Calculated properties

Ti3C2Ge (space group P63/mmc) was studied in PW91, where its density of states within about 0.4 eV of the Fermi level equals 0.319 states/eV per atom.
a (0 1 0)-oriented ZnCd2S2Se surface (space group Imm2) (6.1 Å slab) was studied in HSE06@PBE, where its computed band gap equals 2.56 eV.
Within GGA-PBE, a (0001) surface slab of SiO2 (thickness of about 7 Å, with substitution of the outermost O by Se) is found to have an electron affinity of 4.02 eV.
Within PET-OMat-S (machine-learned potential), neutral interstitial xenon in Sn3Si3N8 (space group Pm) (28 atoms per supercell, pure elements as reference) is found to have a formation energy of 3.90 eV.